* GeMoSi (space group Cmmm): r2SCAN meta-GGA DOS near E_F (about ±0.2 eV) 0.098 states/eV per atom
* CaCuSe2 (space group P4/mmm): MS2 DOS near E_F (about ±0.2 eV) 0.261 states/eV per atom, mean Fermi speed 7.710 10⁵ m/s
* Co2HfSi2 (space group I4/mmm), -2.4% biaxial strain in the (001) plane: DFT (PBEsol) DOS near E_F (about ±0.2 eV) 0.427 states/eV per atom, mean in-plane normal stress in the tension-positive convention -9.930 GPa
* Pt3W (space group I4/mmm), (001) in-plane biaxial strain of -2.25%: r2SCAN meta-GGA DOS near E_F (about ±0.2 eV) 0.536 states/eV per atom, mean Fermi speed 5.516 10⁵ m/s, strain-induced change in total energy 19.42 meV/atom, mean in-plane normal stress in the tension-positive convention -9.938 GPa
* Al6Co2Pt (space group Immm): DFT (PBEsol) DOS near E_F (about ±0.2 eV) 0.595 states/eV per atom
* AsGaMo6 (space group Pm-3): rev-vdW-DF2 DOS near E_F (about ±0.2 eV) 0.468 states/eV per atom
* CuSbTe2 (space group R-3m): PW91 DOS near E_F (about ±0.2 eV) 0.342 states/eV per atom
* HfS4Sn (space group P-4m2), external pressure of 6 GPa: DFT (PBE) DOS near E_F (about ±0.2 eV) 0.101 states/eV per atom
* MnFePdNi5 (space group P4/mmm): WC (remark: doubtful) DOS near E_F (about ±0.2 eV) 0.695 states/eV per atom, electron spin polarization in an energy window around E_F -36.26 %
* NiAs-type NiTe, (0001) in-plane biaxial strain of -1.5%, no out-of-plane cell relaxation: DFT (PBE) DOS near E_F (about ±0.2 eV) 0.579 states/eV per atom
* S5TaV (space group I4mm): DFT-LDA DOS near E_F (about ±0.2 eV) 0.582 states/eV per atom
* InP (space group P-6m2): DFT (PBE) DOS near E_F (about ±0.2 eV) 0.480 states/eV per atom, mean Fermi speed 8.531 10⁵ m/s